gaseous Mo(CO)4(py)⁺, doublet, cation of: tetracarbonyl(pyridine)molybdenum by ωB97X-D3(BJ) => zero-point energy EZP 3.390 eV
gaseous Mg(NH2)(NHtBu)⁻, doublet, anion of: amido(tert-butylamido)magnesium by ωB97X-D3(BJ) => zero-point energy EZP 4.372 eV
gaseous MnCp(CO)2(CNMe)⁺, doublet, cation of: dicarbonyl(cyclopentadienyl)(methyl isocyanide)manganese by ωB97X-D3(BJ) => zero-point energy EZP 4.127 eV
gaseous As(OH)(OiPr)2⁻, doublet, in loosely held pieces, anion of: hydroxydiisopropoxyarsine by ωB97X-D3(BJ) => zero-point energy EZP 5.724 eV
gaseous Ir(iPr-amd)(C2H4)⁺, doublet, cation of: (N,N'-diisopropylacetamidinato)(ethylene)iridium by ωB97X-D3(BJ) => zero-point energy EZP 8.203 eV
gaseous TeMe(OtBu), name: (tert-butoxo)(methyl)tellurium by ωB97X-D3(BJ) => zero-point energy EZP 4.443 eV
gaseous TiCl3(hfac)⁻, doublet, anion of: trichloro(hexafluoroacetylacetonato)titanium by ωB97X-D3(BJ) => zero-point energy EZP 1.933 eV
gaseous MgCp(CF3)⁺, doublet, cation of: (cyclopentadienyl)(trifluoromethyl)magnesium by ωB97X-D3(BJ) => zero-point energy EZP 2.564 eV
gaseous ScCl2(OtBu)⁻, doublet, anion of: (tert-butoxo)dichloroscandium by ωB97X-D3(BJ) => zero-point energy EZP 3.457 eV
gaseous MnCp(CO)(NH3)⁻, quartet, in loosely held pieces, anion of: ammine(carbonyl)(cyclopentadienyl)manganese by ωB97X-D3(BJ) => zero-point energy EZP 3.416 eV
gaseous Pd(OH)(hfac), name: (hexafluoroacetylacetonato)(hydroxo)palladium by ωB97X-D3(BJ) => zero-point energy EZP 2.228 eV
gaseous Ge(dmae)2⁻, doublet, rearranged, anion of: bis(2-dimethylaminoethoxo)germanium by ωB97X-D3(BJ) (remark: the ion is at best metastable) => zero-point energy EZP 7.827 eV
gaseous ScCp2(SiH3)⁻, doublet, anion of: bis(cyclopentadienyl)(silyl)scandium by ωB97X-D3(BJ) => zero-point energy EZP 5.172 eV